DFT results

## Au3C6Cs2K (C2/m, #12)
r2SCAN+rVV10 results
remark: doubtful: it includes the strain energy of another functional's geometry
ΔE_mix vs. P4/mmm CsAuC2 and P4/mmm KAuC2: 10.99 meV atom⁻¹